[HSEsol] MoSeTe [P63mc], sheet, 1 layer: calculated direct band gap = 1.943 eV
[DFT-HSE06] Cd2SnO4, (010) film, about 10 Å thick, with Ge for the outermost Cd: calculated direct band gap = 3.261 eV
[PBE+D3] Al2PAs [Cm]: calculated direct band gap = 1.777 eV
[DFT-HSE06] thortveitite-type Mg₂As₂O₇(110), 15.5 Å thick film (remark: doubtful: the cells may differ in a second way, such as a distortion that only some of them made, so their differences needn't come from the stated change): calculated direct band gap = 4.953 eV